Relaxed structures from a DFT study of these cases:
- an O vacancy with added S near the interface of amorphous SiO2 on amorphous InGaZnO4
- an O vacancy near the interface of amorphous SiO2 on amorphous InGaZnO4

They can include metastable forms and reference structures, such as a clean host or a free molecule. Learned potentials proposed many of the starting structures, and made any amorphous part.

A periodic cell (Ga20In20O149SSi35Zn20, charge +1, net moment 1 μB), relaxed in HSE06:
245
Lattice="11 0 0 0 11 0 0 0 26.3236" pbc="T T T"
Si 9.3 10.101 0.078
O 4.709 10.318 0.105
O 7.606 9.976 0.159
O 9.726 0.568 0.434
O 6.69 1.908 0.397
O 1.564 7.483 0.533
Zn 8.82 2.173 0.604
O 4.629 3.773 0.577
Zn 0.433 5.813 0.59
Ga 6.263 0.168 0.717
O 2.149 2.488 0.748
O 2.067 10.418 0.831
In 5.401 5.811 0.924
O 9.53 6.055 1.018
O 6.661 7.467 1.129
O 9.998 9.061 1.14
In 8.635 7.627 1.884
Ga 0.952 8.772 1.885
Zn 3.021 3.877 1.973
In 1.898 1.011 2.217
O 9.085 3.229 2.199
O 1.072 4.745 2.195
O 6.072 10.816 2.491
O 4.353 5.429 2.692
Zn 4.625 9.421 2.697
O 2.733 8.491 2.842
Ga 10.716 3.626 2.883
O 10.997 7.529 3.085
O 6.037 2.867 3.214
O 0.756 10.284 3.152
O 3.514 10.967 3.345
O 0.49 2.044 3.378
Zn 7.894 2.507 3.489
O 3.171 2.563 3.459
Zn 3.694 7.021 3.741
O 8.192 8.574 3.675
Ga 5.591 4.54 3.805
Zn 0.84 5.944 3.862
Zn 7.427 10.327 3.864
In 5.05 1.231 4.005
O 7.053 5.649 3.956
O 5.162 8.254 4.245
Ga 2.26 9.857 4.162
O 8.585 0.854 4.265
O 10.387 4.567 4.512
In 10.666 0.634 4.686
In 9.991 8.194 4.782
O 2.442 6.163 4.934
Zn 6.861 7.435 4.855
Ga 2.587 2.228 5.175
O 6.176 10.931 5.279
O 1.777 0.592 5.438
In 8.444 4.991 5.399
O 4.803 4.608 5.468
O 7.342 3.206 5.621
O 2.691 9.038 5.718
O 10.63 9.847 5.74
O 4.286 1.904 5.925
O 8.638 7.004 5.884
Zn 5.059 9.344 5.95
O 0.218 7.042 6.126
O 10.121 1.916 6.312
O 1.912 3.571 6.305
Zn 10.904 3.704 6.312
Ga 3.189 5.01 6.275
In 7.939 1.282 6.363
Ga 1.923 7.553 6.506
Ga 5.695 3.559 6.753
O 6.26 7.982 6.919
O 9.476 4.811 7.318
In 2.083 10.519 7.265
O 3.01 6.398 7.446
O 8.258 10.523 7.377
Ga 10.04 6.666 7.527
Ga 4.596 1.006 7.631
Zn 10.113 9.858 7.614
O 4.302 10.193 7.574
O 6.198 1.891 7.655
O 6.637 4.943 7.701
Ga 7.574 8.886 7.81
O 4.047 3.925 7.894
O 1.62 8.651 8.18
O 2.851 1.285 8.29
Zn 10.422 1.699 8.294
O 9.244 8.165 8.331
O 0.395 0.041 8.43
Ga 2.43 3.072 8.417
Zn 5.744 6.662 8.361
O 8.542 2.224 8.537
Ga 8.021 4.046 8.603
O 0.602 3.286 8.765
O 0.379 6.199 8.818
In 2.328 6.992 9.39
Ga 6.914 1.508 9.526
O 4.395 7.667 9.461
O 6.905 9.191 9.518
O 5.168 0.708 9.723
Ga 10.831 4.704 9.699
In 4.828 9.627 9.709
Zn 4.873 4.111 9.785
Zn 0.977 9.648 9.938
O 6.678 3.358 9.952
O 8.988 4.87 9.983
O 3.148 3.081 10.234
O 6.375 6.256 10.406
O 3.576 5.6 10.53
O 2.895 10.102 10.678
O 10.28 10.273 10.709
In 3.183 1.122 10.757
In 8.488 9.301 10.8
O 7.856 0.843 11.032
O 1.403 8.013 11.103
Ga 7.968 5.88 11.209
O 0.61 5.022 11.345
Ga 4.835 6.787 11.285
Zn 2.497 4.34 11.533
Ga 10.487 0.868 11.623
O 9.918 2.625 11.599
O 9.05 7.303 11.651
O 1.273 1.325 11.799
In 7.857 2.882 11.824
O 4.774 8.543 12.017
O 5.812 2.571 12.338
In 0.186 6.905 12.398
O 7.552 4.785 12.62
In 2.723 8.938 12.644
Zn 10.923 3.821 12.737
O 7.544 9.398 12.652
O 3.726 1.054 12.841
Zn 7.9 0.293 13.115
O 4.563 5.855 13.068
O 9.944 0.084 13.273
O 2.443 4.345 13.411
O 2.169 7.01 13.448
Si 5.168 1.558 13.453
Ga 5.75 9.264 13.496
O 5.995 0.159 13.616
Zn 8.476 7.941 13.581
O 10.24 5.453 13.678
O 10.386 8.425 13.694
In 1.913 1.228 13.792
O 1.33 10.168 13.822
O 8.245 2.106 13.947
In 5.846 4.271 13.856
Si 3.105 5.742 13.889
Si 10.735 9.933 14.122
O 6.599 7.914 14.487
O 4.018 9.316 14.451
O 5.051 2.535 14.703
S 0.319 2.897 14.849
Si 9.189 2.547 15.157
Si 9.65 5.462 15.191
O 8.573 6.688 15.309
O 8.863 4.085 15.546
O 6.268 5.373 15.465
O 3.404 5.726 15.48
Si 6.927 6.787 15.616
O 10.209 10.165 15.644
O 2.266 1.787 15.744
Si 4.006 9.644 16.054
O 10.856 5.705 16.205
O 5.253 10.628 16.285
O 9.282 1.553 16.403
O 2.665 10.385 16.583
O 7.743 10.575 16.68
Si 9.303 10.959 16.727
O 4.296 3.736 17.014
Si 3.53 5.142 16.987
O 4.232 8.37 16.989
Si 2.431 0.906 17.113
O 6.65 7.338 17.105
Si 6.364 0.168 17.305
O 6.216 1.781 17.376
O 2.016 4.966 17.56
Si 0.489 5.482 17.66
Si 4.873 2.542 17.907
Si 5.229 7.461 17.88
O 1.121 1.035 18.019
O 3.691 1.423 17.976
O 4.4 6.086 17.984
O 9.907 10.689 18.188
O 0.45 6.947 18.341
O 10.576 4.441 18.501
O 6.206 10.61 18.81
Si 10.902 0.671 19.006
O 10.04 1.99 19.348
O 5.633 8.098 19.317
O 5.245 3.102 19.381
O 2.481 8.03 19.67
Si 10.32 3.507 19.796
Si 1.021 7.334 19.785
Si 5.705 9.602 19.951
O 0.457 10.971 20.333
O 4.18 9.902 20.408
O 3.076 4.087 20.454
O 0.039 8.377 20.527
O 1.173 5.986 20.645
O 0.638 3.448 20.717
Si 4.652 3.857 20.662
O 9.085 4.059 20.701
O 5.279 5.337 20.883
Si 3.217 8.729 20.939
Si 1.708 4.556 21.14
Si 0.548 9.702 21.319
O 6.589 9.762 21.282
O 3.988 7.577 21.777
O 2.065 9.435 21.822
O 4.915 2.989 21.996
Si 4.994 6.359 22.101
Si 8.778 3.947 22.285
O 7.488 3.024 22.545
O 6.434 6.958 22.47
O 10.674 9.96 22.623
O 1.882 4.686 22.731
O 8.858 8.058 22.837
Si 6.629 10.359 22.805
O 5.974 0.832 22.891
Si 6.048 2.429 22.994
O 10.11 3.413 23.025
O 8.513 5.412 22.976
O 8.202 10.601 23.127
Si 7.84 6.875 23.215
O 4.353 5.501 23.344
Si 9.351 9.514 23.387
Si 2.9 5.029 23.92
O 5.968 9.371 23.874
O 5.725 2.899 24.515
Si 10.532 3.456 24.591
O 2.367 6.326 24.747
O 2.938 3.672 24.816
O 7.594 6.921 24.828
O 0.693 2.366 24.859
O 9.681 9.468 24.959
O 2.931 0.902 25.142
O 2.82 9.076 25.095
O 10.865 4.948 25.178
O 9.101 3.204 25.347
Si 2.205 2.352 25.451
In 6.188 8.44 25.635
In 8.688 5.285 25.67
Si 2.755 7.565 25.717
Si 3.121 10.464 25.916
Si 5.919 3.224 26.084
O 4.31 7.279 26.191
O 6.85 4.561 26.306

A periodic cell (Ga20In20O149SSi35Zn20), relaxed in HSE06:
245
Lattice="11 0 0 0 11 0 0 0 26.3236" pbc="T T T"
O 7.621 9.972 0.143
Si 9.316 10.099 0.064
O 4.728 10.322 0.067
O 9.735 0.567 0.422
O 6.698 1.903 0.393
O 1.564 7.486 0.528
Zn 8.822 2.167 0.604
O 4.634 3.768 0.564
Zn 0.436 5.81 0.587
Ga 6.272 0.16 0.708
O 2.155 2.493 0.731
O 2.092 10.433 0.82
In 5.399 5.804 0.926
O 9.533 6.051 1.007
O 6.663 7.457 1.114
O 10.007 9.053 1.122
In 8.638 7.625 1.869
Ga 0.948 8.754 1.895
Zn 3.002 3.878 1.975
In 1.899 1.012 2.207
O 9.055 3.237 2.19
O 1.057 4.74 2.186
O 6.064 10.796 2.474
O 4.327 5.418 2.68
Zn 4.622 9.407 2.715
O 2.727 8.483 2.84
Ga 10.694 3.622 2.869
O 10.985 7.516 3.08
O 0.751 10.272 3.133
O 6.002 2.848 3.194
O 0.448 2.023 3.325
O 3.511 10.954 3.341
O 3.133 2.549 3.446
Zn 7.867 2.517 3.492
O 8.183 8.58 3.64
Zn 3.673 7.01 3.75
Ga 5.563 4.52 3.798
O 7.024 5.626 3.917
Zn 0.817 5.93 3.878
Zn 7.422 10.325 3.854
In 5.039 1.214 4.013
Ga 2.247 9.86 4.162
O 8.566 0.858 4.254
O 5.149 8.233 4.253
O 10.371 4.555 4.495
In 10.649 0.633 4.663
Zn 6.851 7.421 4.831
In 9.967 8.186 4.774
O 2.426 6.15 4.935
Ga 2.57 2.219 5.177
O 6.166 10.905 5.264
O 1.754 0.578 5.41
In 8.422 4.981 5.379
O 4.778 4.592 5.46
O 7.323 3.196 5.587
O 2.649 9.026 5.713
O 10.571 9.853 5.722
O 8.593 6.992 5.814
O 4.263 1.889 5.91
Zn 5.062 9.331 5.967
O 0.197 7.032 6.114
O 10.122 1.905 6.295
O 1.889 3.572 6.279
Zn 10.889 3.699 6.318
Ga 3.169 5.001 6.285
In 7.946 1.285 6.361
Ga 1.898 7.547 6.523
Ga 5.675 3.558 6.753
O 6.241 7.976 6.945
O 9.466 4.818 7.284
In 2.045 10.511 7.26
O 8.209 10.538 7.428
O 2.992 6.393 7.451
Ga 10.045 6.646 7.534
Ga 4.548 1 7.642
O 6.168 1.874 7.61
Zn 10.074 9.853 7.606
O 4.264 10.183 7.559
O 6.627 4.945 7.668
Ga 7.551 8.878 7.848
O 4.026 3.919 7.894
O 2.793 1.289 8.233
O 1.596 8.641 8.183
Zn 10.4 1.695 8.302
O 9.233 8.149 8.258
O 0.356 0.027 8.42
Ga 2.411 3.064 8.441
Zn 5.735 6.664 8.393
O 8.521 2.249 8.468
Ga 8 4.061 8.595
O 0.578 3.288 8.749
O 0.38 6.18 8.816
Ga 6.866 1.503 9.439
In 2.311 6.986 9.41
O 4.364 7.67 9.487
O 6.86 9.151 9.55
O 5.094 0.726 9.664
Ga 10.812 4.694 9.709
In 4.782 9.638 9.712
Zn 4.846 4.117 9.825
O 6.654 3.343 9.909
O 8.97 4.925 9.936
Zn 0.946 9.653 9.959
O 3.12 3.075 10.239
O 6.329 6.213 10.401
O 3.544 5.597 10.563
O 2.87 10.116 10.69
O 10.273 10.311 10.739
O 7.755 0.752 10.893
In 3.172 1.135 10.851
In 8.361 9.581 10.877
O 1.388 8.017 11.112
Ga 7.955 5.904 11.2
Ga 4.815 6.799 11.307
O 0.57 5.004 11.362
O 9.834 2.592 11.469
Zn 2.447 4.321 11.569
Ga 10.53 0.892 11.666
O 8.979 7.354 11.661
In 7.788 2.775 11.791
O 1.287 1.357 11.859
O 4.77 8.574 12.044
O 5.766 2.512 12.272
In 0.149 6.928 12.391
O 7.554 4.723 12.553
Zn 10.735 3.828 12.702
In 2.709 8.942 12.684
O 7.54 9.468 12.771
O 3.712 1.064 12.903
O 4.62 5.917 13.084
O 9.93 0.093 13.292
O 2.582 4.322 13.43
O 2.188 6.988 13.447
Zn 7.912 0.263 13.487
Si 5.161 1.581 13.475
O 10.143 5.559 13.637
Zn 8.476 7.932 13.572
Ga 5.718 9.275 13.56
O 5.966 0.175 13.706
O 10.389 8.445 13.702
In 5.904 4.316 13.843
O 1.336 10.183 13.827
In 1.913 1.281 13.929
Si 3.159 5.745 13.902
O 8.222 2.135 13.95
Si 10.75 9.946 14.129
O 6.599 7.944 14.547
O 3.991 9.301 14.509
O 5.167 2.603 14.692
S 0.266 2.928 14.67
Si 9.229 2.606 15.122
Si 9.653 5.5 15.176
O 8.595 6.738 15.358
O 8.853 4.13 15.534
O 6.293 5.402 15.476
O 3.455 5.717 15.499
Si 6.955 6.809 15.659
O 10.232 10.191 15.651
O 2.623 1.59 15.776
Si 4.004 9.581 16.126
O 10.892 5.712 16.165
O 5.261 10.564 16.344
O 9.292 1.597 16.372
O 7.771 10.605 16.638
Si 9.33 0.014 16.714
O 2.698 10.241 16.808
O 4.283 3.671 17.049
Si 3.565 5.101 16.995
O 4.293 8.26 16.977
Si 2.549 0.839 17.158
O 6.712 7.301 17.176
Si 6.389 0.141 17.316
O 6.225 1.748 17.405
O 2.04 4.971 17.559
Si 0.519 5.499 17.623
Si 5.271 7.395 17.915
O 1.173 1.059 17.986
Si 4.882 2.496 17.958
O 4.454 6.011 18.02
O 3.744 1.354 18.144
O 9.924 10.742 18.179
O 0.495 6.97 18.301
O 10.589 4.491 18.491
O 6.301 10.552 18.818
Si 10.958 0.71 18.969
O 10.089 2.024 19.324
O 5.303 3.12 19.401
O 5.639 8.059 19.354
Si 1.059 7.361 19.744
O 2.523 8.049 19.651
Si 10.346 3.54 19.773
Si 5.75 9.573 19.956
O 0.489 0.004 20.311
O 3.105 4.11 20.444
O 4.232 9.906 20.419
O 0.072 8.406 20.481
O 1.206 6.022 20.624
O 0.657 3.491 20.707
Si 4.679 3.871 20.663
O 9.103 4.072 20.687
O 5.307 5.348 20.904
Si 3.247 8.744 20.928
Si 1.736 4.591 21.118
Si 0.573 9.728 21.282
O 6.632 9.737 21.292
O 3.993 7.585 21.786
O 2.087 9.457 21.797
O 4.916 3.003 22.006
Si 5.008 6.375 22.111
Si 8.791 3.955 22.267
O 7.497 3.035 22.529
O 6.446 6.98 22.481
O 10.69 9.968 22.587
O 1.905 4.719 22.712
O 8.881 8.064 22.83
Si 6.653 10.36 22.801
O 5.997 0.835 22.863
Si 6.061 2.431 22.982
O 10.116 3.416 23.016
O 8.523 5.42 22.963
O 8.223 10.608 23.134
Si 7.859 6.885 23.211
O 4.373 5.52 23.36
Si 9.379 9.522 23.372
Si 2.913 5.042 23.913
O 5.983 9.383 23.875
O 5.743 2.886 24.509
Si 10.538 3.454 24.581
O 2.369 6.332 24.746
O 0.702 2.368 24.841
O 2.944 3.678 24.798
O 7.619 6.928 24.824
O 9.717 9.479 24.943
O 2.942 0.909 25.121
O 2.824 9.079 25.087
O 10.87 4.946 25.169
O 9.111 3.197 25.342
Si 2.215 2.357 25.436
In 6.191 8.438 25.629
In 8.692 5.279 25.662
Si 2.757 7.57 25.716
Si 3.136 10.472 25.9
Si 5.927 3.22 26.077
O 4.311 7.28 26.191
O 6.854 4.56 26.296

A periodic cell (Ga20In20O149SSi35Zn20, charge +3, net moment 1 μB), relaxed in HSE06:
245
Lattice="11 0 0 0 11 0 0 0 26.3236" pbc="T T T"
Si 9.294 10.081 0.102
O 4.721 10.301 0.076
O 7.606 9.976 0.217
O 9.77 0.547 0.385
O 6.713 1.901 0.357
Zn 8.855 2.147 0.47
O 4.656 3.758 0.536
Zn 0.453 5.816 0.537
O 1.575 7.486 0.492
Ga 6.252 0.174 0.699
O 2.163 2.478 0.708
O 2.08 10.405 0.793
In 5.414 5.794 0.889
O 9.549 6.045 0.974
O 6.652 7.457 1.117
O 10.005 9.063 1.172
In 8.626 7.602 1.829
Ga 0.944 8.763 1.838
Zn 3.03 3.867 1.92
O 9.126 3.215 2.075
O 1.091 4.737 2.143
In 1.894 0.996 2.166
O 6.034 10.838 2.478
O 4.342 5.417 2.656
Zn 4.6 9.421 2.655
Ga 10.739 3.61 2.798
O 2.746 8.482 2.804
O 0.023 7.51 3.049
O 0.747 10.276 3.112
O 6.05 2.857 3.219
Zn 7.894 2.45 3.269
O 3.489 10.966 3.337
O 0.51 2.045 3.355
O 3.179 2.57 3.425
O 8.177 8.573 3.614
Zn 3.697 7.011 3.703
Ga 5.567 4.53 3.775
Zn 0.859 5.926 3.798
Zn 7.42 10.323 3.796
O 7.034 5.636 3.858
In 5.025 1.232 3.978
Ga 2.242 9.833 4.113
O 8.561 0.876 4.178
O 5.16 8.261 4.238
O 10.394 4.527 4.444
In 10.634 0.638 4.626
In 9.975 8.177 4.706
Zn 6.866 7.427 4.764
O 2.438 6.156 4.905
Ga 2.533 2.218 5.113
In 8.461 4.962 5.239
O 6.209 10.957 5.265
O 1.708 0.6 5.425
O 4.801 4.63 5.457
O 7.32 3.258 5.691
O 2.627 9.04 5.684
O 10.509 9.86 5.673
O 8.606 6.959 5.784
O 4.228 1.892 5.879
Zn 5.082 9.346 5.917
O 0.193 7.036 6.061
Zn 10.86 3.656 6.245
Ga 3.164 4.996 6.247
In 7.86 1.259 6.268
O 10.041 1.887 6.297
O 1.868 3.558 6.28
Ga 1.902 7.531 6.44
Ga 5.687 3.59 6.737
O 6.254 8.018 6.958
O 9.438 4.817 7.244
In 2.009 10.508 7.224
O 2.993 6.399 7.412
Ga 10.003 6.671 7.438
Zn 10.049 9.858 7.53
O 4.255 10.201 7.496
O 8.195 10.61 7.494
Ga 4.53 1.024 7.56
O 6.136 1.924 7.623
O 6.534 4.907 7.847
O 3.976 3.909 7.862
Ga 7.556 8.923 7.857
O 1.574 8.642 8.137
O 9.225 8.166 8.229
O 2.781 1.27 8.266
Zn 10.32 1.666 8.277
Zn 5.735 6.684 8.33
O 0.308 0.006 8.432
Ga 2.35 3.061 8.354
Ga 8.084 4.103 8.472
O 8.471 2.295 8.588
O 0.531 3.245 8.757
O 0.337 6.186 8.751
In 2.267 6.99 9.324
Ga 6.804 1.614 9.448
O 4.361 7.683 9.441
O 5.095 0.712 9.615
Ga 10.811 4.707 9.649
O 6.868 9.207 9.573
In 4.768 9.655 9.573
Zn 4.813 4.141 9.703
Zn 0.863 9.64 9.889
O 8.967 4.816 9.954
O 3.059 3.079 10.211
O 6.491 3.301 10.195
O 6.372 6.264 10.415
O 3.531 5.618 10.508
In 3.169 1.109 10.637
O 2.791 10.093 10.597
In 8.314 9.878 10.825
O 10.301 10.41 10.897
O 7.668 0.897 10.987
O 1.339 7.995 11.048
Ga 7.99 5.878 11.145
Ga 4.81 6.828 11.173
O 0.581 5.011 11.301
Zn 2.462 4.348 11.505
O 9.085 7.22 11.704
Ga 10.646 0.886 11.926
O 9.914 2.562 11.911
In 7.814 2.802 11.881
O 4.768 8.505 12.043
O 1.395 1.454 12.143
In 0.117 6.88 12.341
O 4.077 0.67 12.48
In 2.709 8.86 12.501
O 7.624 4.756 12.578
O 7.594 9.52 12.739
Zn 0.071 3.819 12.792
O 4.412 5.758 13.036
O 5.894 2.608 13.108
O 2.205 4.324 13.438
O 2.102 6.994 13.409
Zn 8.499 7.929 13.441
Ga 5.776 9.219 13.502
O 10.045 0.073 13.553
Si 5.08 1.297 13.619
Zn 8.028 0.213 13.708
In 5.934 4.556 13.744
In 2.382 0.888 13.847
O 10.339 5.367 13.762
O 10.398 8.371 13.777
Si 2.972 5.71 13.886
O 1.413 10.029 13.856
O 6.113 0.092 13.953
O 8.389 2.099 14.184
O 6.66 7.734 14.315
Si 10.832 9.827 14.272
O 4.076 9.318 14.469
O 4.019 1.653 14.784
Si 9.786 5.522 15.263
Si 9.29 2.562 15.375
O 8.65 6.669 15.403
O 6.374 5.315 15.513
O 3.351 5.729 15.457
Si 7.004 6.771 15.592
S 0.736 2.993 15.676
O 1.502 1.6 15.837
O 9.133 4.091 15.757
O 10.371 10.034 15.833
Si 4.031 9.625 16.064
O 0.041 5.78 16.215
O 2.692 10.496 16.446
O 9.625 1.508 16.511
O 5.333 10.459 16.457
O 7.853 10.716 16.604
O 4.327 3.757 16.843
Si 9.441 10.896 16.838
Si 3.579 5.184 16.969
O 6.602 7.484 16.967
O 4.076 8.339 17.015
Si 2.342 0.851 17.226
O 6.171 1.782 17.245
Si 6.45 0.179 17.325
O 2.112 5.036 17.652
Si 0.581 5.568 17.721
Si 4.868 2.592 17.811
Si 5.224 7.523 17.833
O 3.603 1.557 17.864
O 4.53 6.073 17.927
O 1.166 0.828 18.269
O 0.498 7.03 18.383
O 9.872 10.652 18.355
O 10.63 4.492 18.473
O 6.414 10.708 18.858
Si 10.843 0.649 19.2
O 5.705 8.182 19.225
O 10.054 2.043 19.321
O 5.25 3.153 19.266
O 2.555 8.111 19.66
Si 10.348 3.564 19.78
Si 1.114 7.391 19.824
Si 5.822 9.654 19.935
O 4.286 9.975 20.34
O 3.114 4.029 20.437
O 0.29 0.036 20.592
Si 4.699 3.863 20.611
O 1.3 6.004 20.607
O 0.148 8.41 20.61
O 0.677 3.475 20.668
O 9.121 4.131 20.67
O 5.277 5.363 20.815
Si 3.317 8.818 20.914
Si 1.766 4.553 21.121
O 6.682 9.736 21.275
Si 0.62 9.713 21.461
O 4.073 7.644 21.733
O 2.192 9.563 21.798
O 5.024 2.968 21.904
Si 5.022 6.376 22.055
Si 8.832 3.968 22.262
O 6.475 6.936 22.421
O 7.566 3.013 22.496
O 1.903 4.676 22.708
O 8.891 8.031 22.815
O 10.843 9.809 22.839
Si 6.751 10.359 22.791
O 6.08 0.825 22.857
Si 6.129 2.422 22.948
O 10.186 3.436 22.954
O 8.542 5.404 22.993
O 8.337 10.592 23.067
Si 7.857 6.869 23.206
O 4.363 5.51 23.277
Si 9.406 9.449 23.43
Si 2.928 5.025 23.891
O 6.095 9.378 23.864
O 5.774 2.906 24.457
Si 10.578 3.46 24.53
O 2.393 6.319 24.716
O 0.727 2.362 24.807
O 2.978 3.664 24.779
O 7.59 6.912 24.812
O 9.6 9.357 25.015
O 2.959 0.894 25.107
O 10.896 4.941 25.142
O 2.842 9.068 25.051
O 9.125 3.198 25.242
Si 2.234 2.345 25.409
In 8.712 5.271 25.621
In 6.203 8.438 25.628
Si 2.773 7.561 25.684
Si 3.134 10.454 25.877
Si 5.947 3.221 26.035
O 4.326 7.273 26.163
O 6.879 4.551 26.276

A periodic cell (Ga20In20O149SSi35Zn20, charge +4), relaxed in HSE06:
245
Lattice="11 0 0 0 11 0 0 0 26.3236" pbc="T T T"
Si 9.314 10.124 0.086
O 7.622 10.034 0.2
O 4.674 10.342 0.172
O 9.805 0.581 0.4
O 6.734 1.96 0.389
Zn 8.878 2.172 0.44
Zn 0.484 5.856 0.486
O 1.59 7.523 0.488
O 4.665 3.814 0.572
Ga 6.259 0.224 0.666
O 2.133 2.524 0.686
O 2.02 10.434 0.767
In 5.438 5.855 0.902
O 9.589 6.065 0.982
O 6.715 7.488 1.11
O 10.024 9.096 1.148
Ga 0.93 8.83 1.805
Zn 3.037 3.925 1.874
In 8.684 7.628 1.851
O 9.182 3.247 2.037
In 1.847 1.048 2.12
O 1.121 4.804 2.125
Zn 4.534 9.542 2.502
O 6.03 10.952 2.451
O 4.341 5.514 2.661
Ga 10.768 3.681 2.779
O 2.679 8.568 2.784
O 10.988 7.581 3.058
O 0.702 10.366 3.099
Zn 7.911 2.525 3.203
O 3.455 0.05 3.284
O 6.09 2.982 3.256
O 0.577 2.154 3.42
O 3.212 2.658 3.375
O 8.202 8.668 3.6
Zn 0.867 6.003 3.749
Zn 3.673 7.119 3.652
Zn 7.423 10.415 3.721
Ga 5.573 4.65 3.773
O 7.041 5.758 3.824
In 4.998 1.345 3.895
O 8.575 0.962 4.14
O 5.131 8.394 4.098
Ga 2.213 9.929 4.095
O 10.388 4.618 4.409
In 10.63 0.686 4.603
Zn 6.849 7.56 4.671
In 9.987 8.249 4.738
O 2.43 6.235 4.899
Ga 2.467 2.278 5.019
O 6.215 0.098 5.185
In 8.477 5.097 5.195
O 1.709 0.635 5.39
O 4.832 4.791 5.482
O 7.368 3.409 5.749
O 2.562 9.099 5.658
Zn 5.089 9.512 5.737
O 10.5 9.932 5.713
O 4.187 2.022 5.798
O 8.602 7.071 5.8
O 0.214 7.076 6.115
In 7.852 1.322 6.21
O 1.823 3.626 6.2
Zn 10.826 3.708 6.185
Ga 3.123 5.004 6.186
O 10.033 1.931 6.277
Ga 1.939 7.568 6.418
Ga 5.698 3.666 6.698
O 6.194 8.09 6.737
O 9.454 4.916 7.228
In 1.947 10.544 7.209
O 4.238 10.282 7.328
Ga 4.461 1.115 7.443
O 3.176 6.477 7.362
O 6.1 1.983 7.498
Ga 10.046 6.732 7.496
Zn 9.947 9.952 7.548
O 8.068 10.608 7.466
Zn 5.248 6.673 7.681
O 3.905 3.954 7.846
Ga 7.503 8.852 7.773
O 6.424 4.992 7.923
O 1.616 8.62 8.148
O 2.73 1.326 8.174
Zn 10.306 1.722 8.255
O 9.201 8.206 8.256
O 0.264 0.035 8.432
Ga 2.32 3.088 8.375
Ga 8.075 4.194 8.374
O 8.44 2.379 8.486
O 0.511 3.29 8.736
O 0.401 6.223 8.847
Ga 6.777 1.624 9.261
O 4.532 7.666 9.308
In 4.758 9.718 9.335
In 2.32 7.045 9.362
O 5.061 0.777 9.459
O 6.812 9.04 9.514
Zn 4.781 4.09 9.662
Ga 10.842 4.716 9.686
O 8.97 4.893 9.878
Zn 0.955 9.659 9.898
O 3.034 3.088 10.246
O 6.463 3.272 10.155
O 2.854 10.104 10.217
O 3.579 5.699 10.529
In 3.181 1.071 10.614
O 7.604 0.726 10.684
In 8.324 9.769 10.681
O 10.334 10.203 10.887
Ga 4.907 6.959 10.963
Ga 8.078 5.678 11.299
O 1.528 7.906 11.291
O 0.554 4.842 11.428
Zn 2.513 4.409 11.566
O 6.254 5.916 11.552
O 9.847 2.267 11.687
In 7.734 2.474 11.749
O 9.11 7.091 11.76
Ga 10.72 0.683 11.911
O 1.47 1.18 12.118
O 4.69 8.343 12.177
O 4.154 0.548 12.415
In 0.122 6.774 12.402
Zn 10.206 3.846 12.624
O 8.05 4.347 12.578
O 7.627 9.504 12.626
O 5.973 2.509 12.99
In 2.747 8.415 12.976
O 3.73 4.636 13.2
In 5.907 4.571 13.26
Zn 8.519 7.949 13.43
Si 5.132 1.232 13.542
Ga 5.819 9.219 13.458
O 1.976 6.511 13.639
O 10.124 10.912 13.555
Zn 8.122 0.096 13.801
O 10.311 5.298 13.838
O 6.182 0.045 13.924
In 2.458 0.703 13.852
O 10.419 8.237 13.854
O 1.469 9.835 13.987
O 8.572 1.977 14.19
Si 2.72 5.239 14.321
Si 10.869 9.693 14.345
O 6.757 7.894 14.39
O 1.691 3.858 14.5
O 4.11 9.244 14.532
O 4.086 1.595 14.702
O 6.197 5.37 15.049
Si 9.733 5.442 15.337
Si 9.4 2.507 15.405
O 8.573 6.549 15.436
Si 6.93 6.702 15.496
S 0.906 3.109 15.668
O 3.345 5.709 15.702
O 1.677 1.689 15.772
O 9.101 4.006 15.823
O 10.383 9.936 15.883
Si 4.093 9.621 16.131
O 0.01 5.741 16.259
O 2.754 10.519 16.432
O 9.832 1.461 16.513
O 5.416 10.449 16.451
O 7.925 10.777 16.615
Si 9.52 10.88 16.878
O 4.337 3.77 17.029
O 6.517 7.206 16.953
O 4.124 8.347 17.09
Si 2.388 0.895 17.19
Si 3.544 5.154 17.223
Si 6.509 0.193 17.345
O 6.209 1.79 17.293
O 2.042 5.002 17.804
Si 0.515 5.566 17.79
O 3.659 1.511 17.9
Si 4.91 2.558 17.917
Si 5.236 7.473 17.904
O 1.179 0.875 18.196
O 4.442 6.095 18.161
O 0.451 7.05 18.403
O 9.931 10.635 18.398
O 10.539 4.509 18.513
O 6.468 10.703 18.869
Si 10.911 0.667 19.197
O 5.828 8.177 19.225
O 10.082 2.033 19.345
O 5.286 3.075 19.386
O 2.537 8.126 19.649
Si 10.331 3.558 19.813
Si 1.09 7.423 19.835
Si 5.866 9.649 19.943
O 4.312 9.94 20.296
O 3.136 4.101 20.435
O 0.432 0.075 20.572
O 1.274 6.04 20.625
O 0.148 8.459 20.625
O 0.684 3.514 20.67
Si 4.706 3.857 20.679
O 9.081 4.098 20.68
O 5.358 5.327 20.874
Si 3.333 8.804 20.897
Si 1.771 4.595 21.122
O 6.684 9.759 21.305
Si 0.67 9.75 21.466
O 4.098 7.618 21.686
O 2.234 9.541 21.819
O 4.942 2.975 21.998
Si 5.064 6.382 22.069
Si 8.803 3.981 22.271
O 6.496 6.989 22.442
O 7.514 3.066 22.534
O 1.928 4.708 22.71
O 8.924 8.076 22.804
O 10.858 9.893 22.821
Si 6.752 10.392 22.814
O 6.074 0.851 22.887
O 10.166 3.441 22.942
Si 6.095 2.446 22.996
O 8.564 5.438 22.973
O 8.338 10.63 23.081
Si 7.898 6.905 23.193
O 4.393 5.543 23.304
Si 9.43 9.5 23.415
Si 2.951 5.054 23.895
O 6.087 9.429 23.901
O 5.752 2.918 24.509
Si 10.58 3.488 24.507
O 2.42 6.342 24.733
O 0.73 2.388 24.775
O 2.991 3.693 24.784
O 7.646 6.947 24.805
O 2.858 9.1 25.049
O 9.627 9.406 25.001
O 2.963 0.923 25.11
O 10.906 4.97 25.116
O 9.128 3.238 25.231
Si 2.23 2.376 25.388
In 8.731 5.304 25.632
In 6.271 8.444 25.623
Si 2.797 7.595 25.687
Si 3.114 10.485 25.88
Si 5.952 3.271 26.067
O 4.351 7.328 26.18
O 6.886 4.601 26.285
